[r2SCAN+U] NiSnF6 (R-3): heat of formation = -2.59 eV/atom
[HSE06] La2NiCoO6 (P21/c): heat of formation = -2.42 eV/atom